Calculated properties

At the LDA level, Ni4Hg3Sn3 (#10) (-1.5% biaxial strain in the (001) plane) shows a density of states within about 0.2 eV of the Fermi level of 0.440 states/eV per atom, an energy relative to the unstrained cell of 3.798 meV/atom and a mean in-plane stress, positive in tension of -2.348 GPa.

At the LDA level, SnPtTe4 (#10) (-3% biaxial strain in the (010) plane, other dimensions held) (remark: doubtful) shows a density of states within about 0.2 eV of the Fermi level of 0.380 states/eV per atom.